DFT results

We ran HSE06 ΔSCF on r2SCAN geometries on an O atom (of a hydroxyl; neighbours In at 2.22 Å (which has 5 O), In at 2.25 Å (6 O), In at 2.30 Å (5 O); H at 0.969 Å; 0.97 Å from the defect) at interstitial H (charge +1; as a hydroxyl; nearest metals In at 2.6 Å, In at 2.7 Å, In at 2.7 Å, Zn at 2.7 Å and Zn at 3.6 Å) in underdense amorphous InGaZnO4 of density 5.24 g/cm³ (remark: a learned potential made the glass; without the cell's charged background, about 0.2 eV higher per unit of positive charge) and found that its O 1s core-level shift (CLS) from the mean O binding energy in the pristine film is 1.89 eV.